compound; case; theory; remark; E_ads − E_ads(clean surface), positive if weaker [eV]
SiH2I2 on Ni/Si-terminated NiSi(111) with 2.6 preadsorbed PF3 per nm²; 1.16 nm² cell; RPBE//rev-vdW-DF2; "the same calculation in rev-vdW-DF2 missed its lab check on clean surfaces; it may split as it lands; an adsorbed state may be short-lived"; 0.14
CH3CHOH adsorbed on Ru(0001) precovered with 1.3 dmbd per nm²; 1.59 nm² cell, dmbd: 2,3-dimethylbutadiene; RPBE//rev-vdW-DF2; "the same calculation in rev-vdW-DF2 missed its lab check on clean surfaces; the clean surface's cell may differ in width"; 0.32